DFT results

clean (111) surface of copper, inhibitor layer of butylsilane (bound by SiH3(nBu) → SiC4H11* + ½ H2), 0.7 molecules per nm² in a 1.48 nm² surface cell by r²SCAN+rVV10 => mean surface-adsorbate Si-Cu bond length 2.36 angstrom, mean Bader charge of the largest adsorbed fragment of a molecule 0.03 e, shift in the slab cell's dipole moment on inhibitor coverage, relative to the uninhibited surface (positive end towards vacuum counted as positive) 0.46 e Å